Simulation summary

We ran ωB97M-V//r2SCAN+rVV10 on the reaction Hf(NMe2)4 → HfC8H24N4(H)* (in which the surface's O-H bond parts, with what it took from the surface in brackets; Hf(NMe2)4 = tetrakis(dimethylamido)hafnium) at a full inhibitor layer of butanoic acid (bound by nPrCOOH + OH* → C4H7O2* + H2O; 5.0 per nm²), less one molecule per cell, on amorphous HfO₂ surface bearing 6.7 OH groups per nm² (surface cell area 1.19 nm²) (remark: not checked against measurements; one patch of a glass that a learned potential made) and found that its TS energy relative to separated reactants is 0.07 eV and its ΔE‡ (from the adsorbed state) is 1.07 eV.
We ran rev-vdW-DF2//r2SCAN+rVV10 on the reaction Ru(PhEt)(Et-chd) → Ru(PhEt)* + Et-chd* (Ru(PhEt)(Et-chd) = (1-ethyl-1,4-cyclohexadiene)(ethylbenzene)ruthenium) at a full inhibitor layer of acetylacetone (enol) (bound by Hacac → C5H7O2* + ½ H2; 2.7 per nm²), less one molecule per cell, on clean Cu(111) surface (surface cell area 1.48 nm²) (remark: not checked against measurements; from a constrained structure, not a true saddle; the inhibitors move aside, over an unknown barrier; the top may be a constrained point on the way into the layer) and found that its TS energy relative to separated reactants is 0.46 eV and its ΔE_TS, inhibited minus uninhibited surface, each at its best site is 0.25 eV.
When the reaction Mo(C6H6)* + H2 → Mo(H2)* + C6H6 (with further changes of bonds, with the co-reactant's H-H bond parted) on Si(100)-(2×1), with one H on each dimer atom, carrying the product of Mo(C6H6)2 → Mo(C6H6)* + C6H6 (1.18 nm² cell) is calculated with r2SCAN+rVV10 (remark: not checked against measurements; a lower path may exist; other bonds change too; the precursor's own reaction is doubtful; the products lie above the transition state; the reference surface isn't in its lowest form; the reference surface relaxed to a lower form; the saddle covers only an earlier part of the step), the TS energy relative to separated reactants is 0.22 eV.
We ran rev-vdW-DF2//r2SCAN+rVV10 on the reaction Ru(acac)2(CO)2 → Ru(acac)(CO)2* + acac* (Ru(acac)2(CO)2 = bis(acetylacetonato)dicarbonylruthenium) on wurtzite CoO(0001) with 5.7 bridging OH per nm² (a model of cobalt's native oxide) (1.40 nm² cell) (remark: r2SCAN+rVV10 missed its lab check on barriers; a lower path may exist; this method nearly closes the oxide's gap) and found that its TS energy relative to separated reactants is 0.53 eV.